Simulation summary

Crystal & System & Functional & Remark & ΔH_298 with respect to the isolated reactants [kJ mol⁻¹] \\
\hline
product complex of the gas-phase reaction Mo(N(CH3)2)4 + SiH3NHSiH3 → Mo(N(SiH3)2)(N(CH3)2)3 + HN(CH3)2 & singlet; second reactant: a molecular model of an imide bridge; surface modeled: silicon nitride & PW6B95-D3(BJ)//ωB97X-D3(BJ) & not checked against measurements & -36.9 \\
pre-reaction complex in the gas-phase reaction of MoCl$_{5}$ with Si(OOH)(OSiH$_{3}$)$_{3}$ to give Mo(OOSi(OSiH$_{3}$)$_{3}$)Cl$_{4}$ and HCl & doublet; second reactant: a molecular model of a hydroperoxide; surface modeled: silica & PBE0-D3(BJ)//ωB97X-D3(BJ) & not checked against measurements & -70.1 \\
reactant complex for gas-phase oxidative addition of SiH$_{2}$Cl$_{2}$ to W(CO)$_{5}$ to give WH(SiHCl$_{2}$)(CO)$_{5}$ & singlet & PW6B95-D3(BJ)//ωB97X-D3(BJ) & not checked against measurements & -69.7 \\
exit-channel complex of the gas-phase WF$_{6}$ + Si(NH$_{2}$)$_{3}$ → WF$_{5}$ + SiF(NH$_{2}$)$_{3}$ reaction & doublet; second reactant: a molecular model of a K centre, which is a threefold Si with an unpaired electron; surface modeled: silicon nitride & PW6B95-D3(BJ)//ωB97X-D3(BJ) & not checked against measurements; strong spin-orbit coupling is left out & -329.5 \\